Simulation summary

* T-phase (P42/nmc) ZrO2 (112) film with 8 layers of metal ions and vacuum on both sides, indexed on a 3.6 × 3.6 × 5.2 Å cell, with 1 HF taken up on each face per 37 Å² cell: r²SCAN+rVV10 (remark: not checked against measurements) energy of the parent bulk crystal relative to the bulk monoclinic (P21/c) phase 60.9 meV per cation
* T-phase (P42/nmc) Hf0.5Zr0.5O2 (110) film with 6 layers of metal ions and vacuum on both sides, indexed on a 3.6 × 3.6 × 5.2 Å cell, Hf and Zr in alternate planes, with 1 HF taken up on each face per 26 Å² cell: HSE06 on r²SCAN+rVV10 geometries (remark: not checked against measurements) energy of the parent bulk crystal relative to the bulk monoclinic (P21/c) phase 124.8 meV per cation
* a free-standing (110) film of 5 cation layers cut from tetragonal (P42/nmc) HfO2, indexed on a 3.6 × 3.6 × 5.2 Å cell, bare, held to its symmetry: LDA on r²SCAN+rVV10 geometries (remark: not checked against measurements) energy of the parent bulk crystal relative to the bulk monoclinic (P21/c) phase 114.6 meV per cation